DFT results

According to DFT (PBEsol), Ti at the Σ9 (114)[1-10] symmetric tilt grain boundary in fcc Cu (one solute atom per 1.08 nm²) (remark: only its sign in r2SCAN was checked against measurements) has a Rice-Wang embrittlement energy per solute atom, signed negative for embrittlers and positive for cohesion enhancers, solute at its lowest-energy site on either fracture surface of 0.25 eV.
At the DFT (PBEsol) level, Ru-doped Σ5 (310)[001] symmetric tilt grain boundary of bcc Mo (areal solute density 1/0.78 nm⁻²) (remark: only its sign in r2SCAN was checked against measurements) shows a Rice-Wang embrittlement energy per solute atom, signed negative for embrittlers and positive for cohesion enhancers, solute at its lowest-energy site on either fracture surface of -0.14 eV.
At the r2SCAN meta-GGA level, Cl segregated at the Σ7 (21-30)[0001] symmetric tilt grain boundary in hcp Ru (areal solute density 1/0.61 nm⁻²) (remark: only its sign was checked against measurements; the host has moments that may be an artifact) shows a Rice-Wang embrittlement energy per solute atom, signed negative for embrittlers and positive for cohesion enhancers, solute at its lowest-energy site on either fracture surface of -4.55 eV and a segregation-induced change in ideal work of fracture per unit area, solute at its most stable site on either fracture surface of -1.20 J/m^2.